{"compound": "LiSiNO", "space_group": "#59", "method": "r²SCAN", "volume [Å³/atom]": 8}
{"compound": "La2CSe", "space_group": "P63/mmc", "method": "r²SCAN", "volume [Å³/atom]": 25}
{"compound": "intermetallic YRhPtAu", "space_group": "#47", "method": "PET-OMAD-S (machine-learned potential)", "volume [Å³/atom]": 17}
{"compound": "SeAt", "space_group": "#2", "method": "BEEF-vdW", "volume [Å³/atom]": 48}
{"compound": "RhLiKRbH₆", "space_group": "#156", "method": "r²SCAN", "volume [Å³/atom]": 14}
{"compound": "potassium strontium osmium oxide K₂SrOsO₆", "space_group": "#225", "method": "r²SCAN", "volume [Å³/atom]": 16}
{"compound": "hafnium zirconium vanadium nitride Hf₂ZrVN₄", "space_group": "#25", "method": "r²SCAN", "volume [Å³/atom]": 11}
{"compound": "magnesium cadmium mercury telluride MgCdHg₂Te₄", "space_group": "#156", "method": "r²SCAN", "volume [Å³/atom]": 35}